First-principles data

At the PBE level, Cd3Ga2SnO8 (space group Cm) shows a shortest Cd nearest-neighbour distance of 2.167 Å and a longest Cd–X distance (X = first-shell neighbor) of 2.778 Å. According to PBEsol0, cubic perovskite PbTiO3 has a theoretical bandgap of 3.33 eV.